compound, experiment, theory, remark, result
In(101)/C(111) (diamond structure), "In on C (graphite): work of adhesion = 0.105 J/m² (liquid metal, contact angle)", r2SCAN+rVV10, this method failed its lab check, W_sep 0.63 J m⁻²; work of adhesion (lesser of the work of separation and twice the metal surface energy) 0.63 J m⁻²; θc 78 deg
LaMg(111)/Zr3GeO8(101), -, r2SCAN+rVV10, this method failed a lab check: work of separation, W_sep 2.06 J m⁻²
TiN(001)/Ti-terminated Ti2AlN(0001) (211 MAX type), -, r2SCAN+rVV10, -, W_sep 3.13 J m⁻²; work of adhesion (lesser of the work of separation and twice the metal surface energy) 3.13 J m⁻²; θc 41 deg; interfacial separation 2.08 Å
Fddd TiGe2(111) on Pbcn W2C(111), -, r2SCAN+rVV10, -, W_sep 3.43 J m⁻²; shortest distance across the interface 2.55 Å; contact potential Vc 0.07 eV
NbAu2(11-20)/FeCo(110), -, r2SCAN+rVV10, -, W_sep 4.26 J m⁻²; shortest distance across the interface 2.64 Å; contact potential Vc 0.08 eV
Pm-3m MgPd(110) on Fm-3m ScB12(110), -, r2SCAN+rVV10, -, W_sep 2.84 J m⁻²; shortest distance across the interface 2.17 Å; contact potential Vc -0.95 eV
Nb3Al2C(110)/ZrS3(001), -, r2SCAN+rVV10, this method failed a lab check: work of separation, W_sep 2.31 J m⁻²
P63/mmc WS2(0001) on P-4m2 InGaP2(112) [zincblende (110)], -, r2SCAN+rVV10, -, W_sep 0.26 J m⁻²; shortest distance across the interface 3.35 Å; dipole-induced potential shift at the interface -0.03 eV
YbPd(110)/La2O2Se(01-11), -, r2SCAN+rVV10, this method failed a lab check: work of separation, W_sep 1.08 J m⁻²
LaAsTe(001)/CaCN2(01-12), -, r2SCAN+rVV10, -, W_sep 0.66 J m⁻²; shortest distance across the interface 2.59 Å; dipole-induced potential shift at the interface 0.98 eV
SrBi2Ta2O9(100)/ZnGa2Se4(100), -, r2SCAN+rVV10, -, W_sep 0.79 J m⁻²; shortest distance across the interface 1.92 Å; dipole-induced potential shift at the interface -0.59 eV
RuSi(100)/SrTe(100), -, r2SCAN+rVV10, -, W_sep 1.46 J m⁻²; shortest distance across the interface 2.70 Å; dipole-induced potential shift at the interface 0.83 eV